Simulation summary

crystal  system  method  remark  energy relative to its polar form at -2 V/nm [meV per 5-atom cell]  energy relative to its polar form at -1 V/nm [meV per 5-atom cell]  energy relative to its polar form at -0.4 V/nm [meV per 5-atom cell]  energy relative to its polar form at 0 V/nm [meV per 5-atom cell]  energy relative to its polar form at 0.4 V/nm [meV per 5-atom cell]  energy relative to its polar form at 1 V/nm [meV per 5-atom cell]
α-In2Se3-type monolayer of Ga2Se3 at the transition state of uniform reversal with its dipole like the polar form's  the polar form is taken with its fourfold metal below and sixfold above, in an applied vertical field D/ε0, positive upward, atoms held fixed  PBEsol  not checked against measurements  95.55  88.63  84.47  81.69  78.90  74.70